- monoclinic TiMn2S6 in C2/m, monoclinic, at 4 GPa: rev-vdW-DF2+SOC magnetic moment 0.57 μB/atom
- trigonal Ru3Co4Sn2 in P-3m1, trigonal: HSE06 hybrid DFT (remark: not the ground state; doubtful: this method may have relaxed the cell to another structure than the given one) volume 14.7 Å³/atom
- rhombohedral Ga2Al5P7 in R3m, rhombohedral: r2SCAN meta-GGA hole mass (harmonic mean over directions) 0.374 m_e
- tetragonal V2FePt9 in P4/mmm, tetragonal: r2SCAN meta-GGA bulk modulus 253 GPa
- monoclinic Al3Ga3S6TeSe2 in Cm, monoclinic: HSE06 hybrid DFT computed smallest direct gap 1.739 eV, hole mass (harmonic mean over directions) 0.734 m_e
- epsilon carbide (Fe3C), -2.25% biaxial strain in the (0001) plane, other dimensions held: DFT (PBEsol) density of states within about 0.2 eV of the Fermi level 0.806 states/eV per atom, spin polarisation near the Fermi level -31.56 %, largest spin moment on one atom 1.702 μB, magnetocrystalline anisotropy (positive for an easy axis) 0.036 meV/atom, magnetocrystalline anisotropy per volume (positive for an easy axis) 0.627 MJ/m³, orbital moment of the most magnetic element 0.037 μB [measured: unstrained Fe3C (cementite, Pnma): magnetic anisotropy constant = 0.334 MJ/m³ (magnetocrystalline anisotropy energy)]
- tetragonal YGe2 in I41/amd, tetragonal, -2% biaxial strain in the (001) plane: r2SCAN meta-GGA volume 21.1 Å³/atom
- TaZr3SnO10 in R3m: DFT (PBEsol) volume 11.0 Å³/atom
- cubic UPtCu4 in F-43m, cubic: r2SCAN meta-GGA density 13.49 g/cm³, mean distance to the nearest neighbour 2.598 Å, lattice constant a 6.968 Å, mean distance from the Pt site to its 16 nearest neighbours 2.920 Å
- monoclinic SnGe2S4Te2 in Cm, monoclinic: DFT-LDA (remark: doubtful: it includes the strain energy of another functional's geometry) formation energy -0.22 eV/atom
- CdMgSeTe in Pmn21: WC hole mass (harmonic mean over directions) 0.497 m_e
- rhombohedral VFe4AlSi2 in R3m, rhombohedral, -1.6% uniaxial strain along [0001]: CHGNet 0.3.0 (machine-learned potential) energy relative to the unstrained cell 1.807 meV/atom, uniaxial stress, positive in tension -3.257 GPa
- cubic krypton in Fm-3m, cubic: HISS computed band gap 9.28 eV [measured: Kr (solid): band gap = 11.6 eV (ionization to conduction band bottom)]
- FePd2Se2 in Ibam, -0.8% uniaxial strain along [010]: DFT (PBEsol) longest distance from Fe to its first shell of neighbours 2.801 Å, mean transverse strain 0.240 %
- trigonal stannous bromide in P-3m1, trigonal, on the lattice of GeBr2: rev-vdW-DF2 mean distance to the nearest neighbour 2.948 Å, mean distance from the Sn site to its 6 nearest neighbours 2.948 Å
- tetragonal MnCu5As in P4/mmm, tetragonal: PBEsol+SOC density of states within about 0.2 eV of the Fermi level 0.541 states/eV per atom, largest spin moment on one atom 3.713 μB, largest orbital moment on one atom, in size 0.006 μB
- ScNbZr6 in P-6m2: BEEF-vdW volume 22.8 Å³/atom
- tetragonal perovskite strontium hafnate, +0.75% uniaxial strain along [110]: PET-MAD-S 1.6 (machine-learned potential) volume 13.7 Å³/atom
- orthorhombic Ta2NbW5 in Cmmm, orthorhombic: HSE12s+SOC density of states within about 0.4 eV of the Fermi level 0.465 states/eV per atom
- HfZr2PdNi3Sb4 in Pm: DFT (PBEsol) volume 18.8 Å³/atom
- cubic LiHfRhGe in F-43m, cubic: DFT-LDA electron effective mass 0.66 m_e
- LiSe in P63/mmc: MACE-MPA-0 (machine-learned potential) bulk modulus 27 GPa
- orthorhombic Sn3MgO4 in Amm2, orthorhombic: r2SCAN+rVV10 electron effective mass 0.31 m_e
- BaVAsO6 in P312: DFT-LDA electron effective mass 0.98 m_e